Computed values

optB86b-vdW run on ε-InSe (P-6m2) finished: atomic volume = 29.7 Å3/atom
PW91 run on Ta2O5 (Pmmn, no. 59) finished: electron band mass = 0.41 m_e
PET-OMat-S (machine-learned potential) run on Nb2MoVO8 (Cmm2, no. 35) (remark: not the ground state; doubtful: it relaxed to a cell whose proportions differ from the given one's by over 8%) finished: Hill shear modulus = 74.01 GPa, Hill Young's modulus E_H = 197.1 GPa
PBE run on GaAlNP (R3m, no. 160), under 4 GPa finished: calculated energy gap = 0.00 eV
LDA run on TiMo3N4 (P-3m1), -1% biaxial strain in the (0001) plane finished: density of states within about 0.2 eV of the Fermi energy = 0.390 states/eV per atom, E_strained − E_unstrained = 4.863 meV per atom, mean in-plane stress σ_∥ (positive = tensile) = -7.834 GPa
PBEsol run on GeSi2N4 (Pm, no. 6), -3% uniaxial strain parallel to [100] finished: calculated energy gap = 3.58 eV
PBE run on ordered Zr0.25Ti0.75Si (Pm, no. 6), -1% uniaxial strain parallel to [010] finished: density of states within about 0.2 eV of the Fermi energy = 0.317 states/eV per atom, E_strained − E_unstrained = 1.153 meV per atom, longitudinal stress in uniaxial tension (+) or compression (−) = -2.002 GPa
PBEsol run on Ir2AgCuAl12 (P3m1, no. 156), under 5 GPa finished: density of states within about 0.4 eV of the Fermi energy = 0.326 states/eV per atom
LDA run on AlB3N4 (Imm2, no. 44), under 1.5 GPa finished: calculated energy gap = 2.07 eV
PBE run on TaS2, 2D slab, both in-plane lattice constants changed by -1% finished: density of states within about 0.2 eV of the Fermi energy = 0.743 states/eV per atom, E_strained − E_unstrained = 3.470 meV per atom, average in-plane stress σ_2D (+ tensile, − compressive) = -1.654 N/m
PET-OMAD-S (machine-learned potential) run on Sn2Si4C3Ge3 (P3m1) finished: Hill shear modulus = 54.88 GPa, Hill Young's modulus E_H = 139.5 GPa, stiffness matrix element C11 = 173.2 GPa, stiffness matrix element C12 = 65.02 GPa, stiffness matrix element C13 = 52.32 GPa, stiffness matrix element C33 = 232.7 GPa
MACE-MPA-0 (machine-learned potential) run on BaCaHf2O6 (P4mm, no. 99), ordering with P4mm symmetry, 67% of pairs unlike finished: atomic volume = 14.5 Å3/atom